the gas-phase reaction BiMe3 → BiMe2 + Me; a collision-limit estimate on r2SCAN-D4//PBE0-D3(BJ) (remark: not checked against measurements); upper-limit estimate of log10(k∞ / s⁻¹) at T = 200 °C -3.2; upper-limit estimate of log10(k∞ / s⁻¹) at T = 300 °C 0.5; upper-limit estimate of log10(k∞ / s⁻¹) at T = 400 °C 3.1
TiN(111), with a full layer of O in the places of the next N, and H on one O in three, N atom (in C2H7N, which has no bond to the surface; bonded to H and 2 C) of reacted Sn(NMe2)4 (split into C6H20N3Sn (with H2 from the slab, with no bond to the surface) and C2H7N (with H from the slab, with no bond to the surface)), coverage 1.08 per nm²; r2SCAN ΔSCF on r2SCAN+rVV10 geometries (remark: its lab check passed, but had no case like this; an idealized termination; other products may be lower); ΔBE_initial(N 1s) vs. substrate peak -0.16 eV
clean CoSi2(111) terminated by a Si-Co-Si trilayer, reaction Hf(NMe2)4 → Hf(NMe2)3* + NMe2* (Hf(NMe2)4 = tetrakis(dimethylamido)hafnium), 1.10 nm² supercell, gas pressure 10 Pa; transition-state theory on r2SCAN+rVV10 (remark: this method missed its lab check on sticking probabilities; crowded by its periodic images); log10(ν / s⁻¹) of the reaction out of the adsorbed state at 250 °C 13.2; log k (base 10, k in s⁻¹) for the surface reaction from the adsorbed state at 250 °C 7.9
LaIr2As2 [P4/nmm, #129], relaxed using the r2SCAN functional; DFT (PBEsol); G/A (ballistic) across (001) 0.288 ×10¹⁵ S/m²; G/A (ballistic) across (100) 0.419 ×10¹⁵ S/m²; G/A (ballistic) across (110) 0.403 ×10¹⁵ S/m²; G/A (ballistic) across (101) 0.416 ×10¹⁵ S/m²; G/A (ballistic) across (111) 0.403 ×10¹⁵ S/m²
amorphous In-Ga-Zn-O (In:Ga:Zn = 4:2:3), O atom (bonded to 1 In, 2 Ga and 1 Zn; 3.01 Å from the defect) at an O vacancy holding one H (charge +1; as H on metal; the missing O was bonded to 2 In and 1 Ga; nearest metals Ga at 1.7 Å, In at 2.2 Å, In at 2.3 Å, Zn at 2.7 Å and Zn at 3.5 Å); r2SCAN meta-GGA (remark: such values missed their lab check; a learned potential made the glass); oxygen-17 quadrupolar coupling C_Q 2.11 MHz; quadrupolar asymmetry parameter ηQ 0.84
Si0.5Ge0.5(100)-p(2×2) (bare surface, buckled dimers), reaction PCl3 → PCl2* + Cl*, 1.22 nm² supercell, gas pressure 10 Pa; transition-state theory on optB88-vdW//r2SCAN+rVV10 (remark: r2SCAN+rVV10 missed its lab check on sticking probabilities; an upper limit; no saddle was found; one random arrangement of the alloy); log₁₀ of the net reaction rate per surface site (s⁻¹) at 150 °C, side reactions ignored 4.3; log₁₀ of the net reaction rate per surface site (s⁻¹) at 250 °C, side reactions ignored 4.3; log₁₀ of the net reaction rate per surface site (s⁻¹) at 350 °C, side reactions ignored 4.3; log₁₀ of the net reaction rate per surface site (s⁻¹) at 450 °C, side reactions ignored 4.2
Ga(C5H11N)Cl3(s) (C5H11N = C1CCNCC1 in SMILES notation), molecular crystal, space group P-1, Z = 2 in the primitive cell; rev-vdW-DF2 (remark: this method missed its lab check on differences between like compounds; probably too high, as the crystal has no thermal expansion or disorder); sublimation entropy ΔS_sub at 298 K and 1 bar 197 J/(mol K)
polar orthorhombic (Pca21) ZrO2 with La on 6.25% of the cation sites and compensating vacancies on 1.56% of the O sites, (001)-oriented film at +1% biaxial strain, single Zr30La2O63 special quasirandom structure; r2SCAN+rVV10 (remark: not checked against measurements); direction-averaged clamped-strain static permittivity 27.3; static dielectric constant perpendicular to the film plane at constant strain 29.6; mean high-frequency relative permittivity 5.00; static relative permittivity εr along the long axis a at constant strain 23.1; εb at fixed strain (static) 29.1; low-frequency dielectric constant along [001], the polar axis, at constant strain 29.6
InAs (F-43m) with Cd on 1.56% of the In sites (2.8×10²⁰ cm⁻³), periodic array of neutral dopants, at the undoped r2SCAN+rVV10 lattice, no spin-orbit coupling; r2SCAN meta-GGA (remark: not checked against measurements); Fermi level position below the valence band maximum of the undoped host at the same hole concentration with a jellium background 0.115 eV
amorphous InGaZnO4 with a low mass density of 4.75 g cm⁻³, Zn atom (bonded to 4 O; 3.36 Å from the defect) at interstitial H (charge +1; as a hydroxyl; nearest metals In at 2.6 Å, In at 2.6 Å, Ga at 2.8 Å, Zn at 3.4 Å and In at 3.5 Å); LAK on r2SCAN geometries (remark: such values missed their lab check; a learned potential made the glass); ⁶⁷Zn quadrupolar coupling constant C_Q 11.0 MHz
vacuum-separated Hf0.5Zr0.5O2 (011) slab containing 7 cation planes and constructed from the non-centrosymmetric orthorhombic structure (space group Pca2_1), clean slab, c as the polar axis, Hf layers alternating with Zr layers; r2SCAN+rVV10 (remark: not checked against measurements; it may have no barrier to the lower form; only metastable); vacuum-level shift on going from the negatively to the positively polarised face -1.82 eV
tetragonal (P42/nmc) ZrO2 with Be on 3.12% of the cation sites and compensating vacancies on 1.56% of the O sites, clamped to the polar phase's (001) plane at +2% biaxial strain, in its own lowest orientation, one quasi-random Zr31BeO63 cell; r2SCAN+rVV10 (remark: not checked against measurements; the tetragonal cell is distorted, and is tetragonal only on average); calculated band-gap energy (counting any defect levels) 4.56 eV
gaseous SiH(NMe2)3⁺, doublet, cation of: tris(dimethylamino)silane (3DMAS); ωB97X-D3(BJ); zero-point energy 7.034 eV
second transition state in the aqueous cleavage of the Si-O bond of Si(OH)2-O in the ring Si(OH)2O(Si(OH)2O)2 (a cluster model of strained SiO2) by H3PO4, 3 further explicit waters, etchant at 1 mol/L, associative path; at this point: Si-O breaks and 3 H transfers; ωB97M-V/SMD//B3LYP-D4; Wiberg bond index (WBI) for the Si-O bond to the departing group 0.33; intrinsic atomic orbital (IAO) charge on the Si center 1.90 e; IAO partial charge of the leaving oxygen atom -0.94 e
N(CH3)3* on Cu(111); optB88-vdW//rev-vdW-DF2 (remark: the same calculation in rev-vdW-DF2 missed its lab check on binding energies); ΔG of adsorption at 200 °C and a pressure of 10 Pa, harmonic adsorbate model 0.34 eV; ΔG of adsorption at 300 °C and a pressure of 10 Pa, harmonic adsorbate model 0.58 eV; ΔG of adsorption at 400 °C and a pressure of 10 Pa, harmonic adsorbate model 0.82 eV
Si, complex formed by a monovacancy and a Sn substitutional, defect charge 0, electronic spin 1, close to trigonal D3d symmetry; r2SCAN on HSE06 geometries (remark: the ground state is unsure); sum of Si atomic spin populations 2.03 electrons; sum of Sn atomic spin populations -0.03 electrons